DFT results

Compound & Symmetry & Functional & Density-of-states mass of conduction electrons [m₀] & Conduction-band effective DOS at room temperature [per cm³] & Energy difference between the first and second conduction bands [eV] & Hole mass [m₀] & m*$_{DOS}$,h [m₀] & Valence-band effective DOS at room temperature [per cm³] \\
\hline
KNaWS$_{4}$ & P2$_{1}$/m, #11 & r²SCAN+rVV10 & 1.1 & 2.9e+19 & 0.44 & 1.5 & 4.1 & 2.1e+20 \\